Calculated properties

Formula; Symmetry; Method; Shear modulus [GPa]; Elastic modulus (E) [GPa]
monoclinic Nb6SiC3; P2_1/m; r2SCAN meta-GGA; 105; 275